formula & case & theory & remark & result \\
\hline
amorphous multicomponent oxide with In, Ga and Zn cations in a mole ratio of 2:1:1 & O atom (bonded to 2 In and 2 Ga; 3.54 Å from the defect) at interstitial H (charge -1; as a hydroxyl; nearest metals Ga at 2.4 Å, Zn at 2.5 Å, In at 2.6 Å, Zn at 2.7 Å and Ga at 3.1 Å) & HSE06 on r2SCAN geometries & such values missed their lab check; a learned potential made the glass; metals trap two of the electrons, and in HSE06 such forms are almost never as stable as charge +1; includes a lasting rearrangement of the glass & NQCC C_Q for ¹⁷O 2.14 MHz \\
c-silicon & substitutional Mg, charge 0, spin 1, about C3v symmetry, nucleus: Si with 3 Si at 2.33 Å and 1 Mg at 2.49 Å, 4.18 Å from the atom with the most spin & r2SCAN on HSE06 geometries & rough, as it's sensitive to the k-mesh; the isotropic part lacks core polarization & isotropic ²⁹Si hyperfine parameter A_iso 2.97 MHz; anisotropic part b of the silicon-29 hyperfine interaction (where A∥ = a + 2b) 0.36 MHz \\